First-principles data

rev-vdW-DF2 gives HCHO* on Mo(321) (remark: this method missed its lab check) an adsorption energy (negative if bound) of -2.52 eV and a formation energy (against CH4(g), H2O(g) and H2(g)) of -0.19 eV.

optB88-vdW//rev-vdW-DF2 predicts that Al(CH3CH(CH2)CH3)2(CH3) adsorbed on Al-terminated γ-TiAl(110) (remark: the same calculation in rev-vdW-DF2 missed its lab check) has an adsorption energy (negative if bound) of -1.23 eV and a formation energy (against Al(s), CH4(g) and H2(g)) of 4.44 eV.